Calculated properties

DFT-PBE gives TiC [#187] a DOS near EF (about ±0.2 eV) of 0.202 states/eV per atom and a mean Fermi speed of 2.604 10⁵ m/s. DFT (LDA) predicts that Si5C4Ge [R3m] (remark: doubtful: this method may have relaxed the cell to another structure than the given one) has a DOS near EF (about ±0.2 eV) of 0.203 states/eV per atom. DFT-PBE gives ordered NiGe₀.₂₅Si₀.₇₅ [#6] (-1.2% (010) biaxial strain) a DOS near EF (about ±0.2 eV) of 0.279 states/eV per atom and a ⟨σ∥⟩ (tension positive) of -2.083 GPa. BLYP predicts that rutile-type RhO₂ has a DOS near EF (about ±0.2 eV) of 0.710 states/eV per atom. DFT-PBEsol predicts that Fe₇Co [#65] has a DOS near EF (about ±0.2 eV) of 0.869 states/eV per atom, a degree of spin polarisation around EF of 29.98 % and a largest atomic spin magnetic moment of 2.361 Bohr magnetons. DFT (r2SCAN) predicts that Ni₄GePt [#187] has a DOS near EF (about ±0.2 eV) of 1.177 states/eV per atom. DFT-PBEsol predicts that B2 AlPd [#221] (-0.8% axial strain in the [110] direction) has a DOS near EF (about ±0.2 eV) of 0.315 states/eV per atom, an elastic strain energy of 0.299 meV atom⁻¹ and a uniaxial stress σ (positive in tension) of -0.985 GPa. DFT (LDA) predicts that simple cubic Si (-1% (111) biaxial strain) has a DOS near EF (about ±0.2 eV) of 0.413 states/eV per atom, a mean Fermi speed of 13.01 10⁵ m/s, an elastic strain energy of 1.493 meV atom⁻¹ and a ⟨σ∥⟩ (tension positive) of -1.175 GPa.